Computed values

formula	symmetry	system	method	remark	result
Ga4Al2N3AsP2	R3	+0.8% biaxial strain in the (0001) plane	GGA-PBEsol	-	density of states within about 0.4 eV of the Fermi energy 0.087 states/eV per atom; E(ε) − E(0) 1.388 meV per atom; avg. in-plane stress (+ = tension) 1.809 GPa
TaFe	Pm-3m	spins parallel	mTASK	-	density of states within about 0.4 eV of the Fermi energy 0.622 states/eV per atom; spin polarization P close to the Fermi level 25.70 %; highest spin moment of any atom 2.307 μB
Ni3PdPt4Pb4	I4mm	+3% biaxial strain in the (100) plane, other dimensions held	TM	-	density of states within about 0.4 eV of the Fermi energy 0.914 states/eV per atom
Ni2GeSe4	Fd-3m	-	PBEsol+SOC	-	density of states within about 0.4 eV of the Fermi energy 0.652 states/eV per atom
IrMn	P4/mmm	+3.6% shear strain between [110] and [001]	BLYP+SOC	-	density of states within about 0.4 eV of the Fermi energy 1.000 states/eV per atom; highest spin moment of any atom 2.009 μB; largest orbital moment magnitude on any atom 0.096 μB
MoPd12	Im-3	-	GGA-PBEsol	-	density of states within about 0.4 eV of the Fermi energy 1.165 states/eV per atom; G_VRH 57.22 GPa; Young's modulus E in the Hill approximation 156.1 GPa; elastic modulus C11 284.5 GPa; elastic modulus C12 144.4 GPa; elastic modulus C44 49.96 GPa
Ge5Si2C7	R3m	-	TM	-	density of states within about 0.4 eV of the Fermi energy 0.181 states/eV per atom
Co4Pt6Ni2CuAu3	P1	-	LDA	-	density of states within about 0.4 eV of the Fermi energy 0.997 states/eV per atom; spin polarization P close to the Fermi level -52.14 %; highest spin moment of any atom 1.844 μB
Mn3Cr5Fe3Si5	R3m	+1.5% biaxial strain in the (0001) plane	r²SCAN	doubtful: the cells may be in different spin or electronic states, so their differences needn't come from the stated change	density of states within about 0.4 eV of the Fermi energy 0.602 states/eV per atom
Ga2Al6N4Sb3As	Cm	-	optB88-vdW	-	density of states within about 0.4 eV of the Fermi energy 0.216 states/eV per atom
Mn6C2O	Cmmm	-	HSE12	-	density of states within about 0.4 eV of the Fermi energy 0.220 states/eV per atom; spin polarization P close to the Fermi level -14.42 %; highest spin moment of any atom 3.767 μB
TiNb11	Cmmm	-	r²SCAN	-	density of states within about 0.4 eV of the Fermi energy 1.413 states/eV per atom